crystal; space group; system; functional; remark; result
bare MgO(100); -; "reaction Si2Cl6 → SiCl3* + SiCl3* (dissociative adsorption; SiCl3 = trichlorosilyl), 1.41 nm² cell"; transition-state theory on rev-vdW-DF2//r²SCAN+rVV10; r2SCAN+rVV10 missed its lab check on barriers; "log10 of the rate of crossing the barrier in s⁻¹ (from the gas at 1 Torr, per free site, 300 °C) -3.2; log10 of the rate of crossing the barrier in s⁻¹ (from the gas at 1 Torr, per free site, 400 °C) -2.7; log10 of the rate constant of crossing the barrier in s⁻¹ (from the start of the path, 100 °C) 3.1; log10 of the rate constant of crossing the barrier in s⁻¹ (from the start of the path, 200 °C) 5.0; log10 of the rate constant of crossing the barrier in s⁻¹ (from the start of the path, 300 °C) 6.2; log10 of the rate constant of crossing the barrier in s⁻¹ (from the start of the path, 400 °C) 7.1"
hydrolytic Si–N scission mediated by aqueous H₃PO₄ in a Si(NH₂)₂F-NH₂ cluster representing silicon nitride; -; explicit solvation by 3 further H2O, 1 mol dm⁻³ etchant, associative mechanism as an alternative to the lowest route found; LC-ωPBE-D3(BJ)/SMD//B3LYP-D4; "this method missed its lab check; ωB97M-V's Si-N barriers are far below those from measured etch rates"; Gibbs energy barrier at 25 °C (largest rise from the reactants or any minimum reached first) 53.2 kJ/mol
amorphous In-Ga oxide (In:Ga = 2:1); -; "O atom (bonded to 4 In; 3.97 Å from the defect) at interstitial H (charge +1; as a hydroxyl; nearest metals In at 2.5 Å, In at 2.7 Å, In at 2.7 Å, In at 2.8 Å and In at 2.9 Å)"; LAK on r²SCAN geometries; "such values missed their lab check; a learned potential made the glass"; quadrupole coupling C_Q of ¹⁷O 2.59 MHz
theta-aluminium oxide; C2/m, no. 12; vacancy on the aluminum sublattice, aluminum site having 4 oxygen neighbours, mean distance 1.77 Å, excess of spin-up over spin-down worth 2 μB at charge -1 and 1 μB at charge -2, charge -1 relaxed to a metastable form; DFT (r2SCAN); this method missed its lab check; "transition level above valence band (-1/-2) 0.86 eV; transition level below conduction band (-1/-2) 4.70 eV"
second transition state in the aqueous oxidation of the Si-Ge bond of Si(OH)3-GeH3 (a cluster model of SiGe) by H2O2 with HF; -; "3 further explicit waters, etchant at 1 mol/L, its parts already together, multistep oxidation; at this point: Ge-O forms, Si-Ge breaks, O-O breaks and 3 H transfers"; ωB97M-V/SMD//B3LYP-D4; -; "Si-Ge Wiberg bond order (bond to the leaving group) 0.60; intrinsic atomic orbital charge on the central Si 1.67 e; intrinsic atomic orbital charge on the leaving Ge 0.08 e"
TiCl₄(ads) on C54-TiSi₂(111) (Si-term., 17.6 H/nm² preadsorbed); -; 1.36 nm² of surface per periodic cell; r²SCAN+rVV10//rev-vdW-DF2; "the same calculation in rev-vdW-DF2 missed its lab check on clean surfaces; the surface itself rearranges; the layer has a lower arrangement that the search missed; the search may have missed a lower arrangement of the layer; may include a further rebuilding of the surface; it binds differently on the clean surface"; change in adsorption energy from the clean surface (positive if weaker) 0.31 eV
MoCl₃ adsorbed on the Si-terminated Mo₃Si(110) surface precovered with 17.7 Si atoms/nm²; -; 1.35 nm² of surface per periodic cell; rev-vdW-DF2; "the surface itself rearranges; an adsorbed state may be short-lived; the search may have missed a lower arrangement of the layer"; "net Bader charge on the adsorbate -1.29 e; work function change on adsorption 0.43 eV; highest harmonic wavenumber of the adsorbate 299 cm-1"
clean Si₀.₅Ge₀.₅(100)-p(2×2) with buckled dimers; -; "surface Si atom (bonded to Si and Ge, and to O of the adsorbate; 0.7 Å below the adsorbate-free surface's top heavy atom) beside reacted N2O (split into N2 (with no bond to the surface) and O (on Si)), surface coverage 0.82 nm⁻²"; PBEsol ΔSCF on r²SCAN+rVV10 geometries; "one random arrangement of the alloy; other products may be lower; less sure, as electrons probably drifted into a level that the hole pulls down"; "core-level Si 2p3/2 binding energy (from the vacuum level of the adsorbate-free surface, calibrated to one measured line) 105.28 eV; core-level Si 2p3/2 binding-energy shift (relative to the substrate's own line) 0.98 eV"
HfCp(NMe2)3 adsorbed on Ge(100)-(2×1), with one OH and one H on each dimer, and every OH on the same side of the row; -; coverage 0.78 per nm², reacted: HfC11H24N3 (with H from the surface, on O); r²SCAN+rVV10; "not checked against measurements; other products may be lower"; reactive adsorption energy from the gas (negative if exothermic) -2.31 eV
As₂Se₃ in non-crystalline form; -; reaction Se-Se + HF → Se-F + H-Se of one molecule with one Se-Se bond, at one 2.35 Å bond picked for a low transition state, with the attacked Se bonded to 1 Se and 1 As, and the leaving Se to 1 Se and 1 As at an angle of 92° to the bond, at the transition state; r²SCAN+rVV10; "a learned potential made the glass; other bonds change too; the highest of 2 saddles; the attacked bond doesn't fully break; a higher saddle may lie on the way"; "Bader charge of the attacked Se 0.00 e; Bader charge of the leaving Se 0.09 e; Bader charge of the molecule's F -0.73 e; Bader charge of the transferred H -0.01 e"
hydrolysis of the Si–O bond in the SiO₂ cluster model Si(OH)₂F-OSi(OH)₃ by H2O in aqueous solution; -; 2 additional explicit water molecules, pure water, associative mechanism; r²SCAN-D4/SMD//B3LYP-D4; this method missed its lab check; Gibbs energy of the product complex relative to the separated reactants (25 °C) 10.3 kJ/mol
alpha-cristobalite SiO₂ (101) surface carrying 4.9 × 10¹⁴ single silanols/cm²; -; "band of the torsion of OH2 bonded to La (mixed with the rock of OH2 bonded to La; one mode per cell) at the reacting site after the step La-O-H* + Hf(NMe2)4 → La-O-Hf(NMe2)3* + HNMe2 (earlier: LaCp3 binds at O-H and loses Cp as CpH, then H2O replaces the grafted group's Cp with OH, releasing CpH (twice)), cell covering 1.6 square nanometres"; DFT-PBEsol; "not checked against measurements; another conformer than in r2SCAN+rVV10; other bonds also changed, which the equation doesn't show; the product may have lower forms; rough, from few k-points"; infrared intensity (per cell, summed over both in-plane directions) 51 km/mol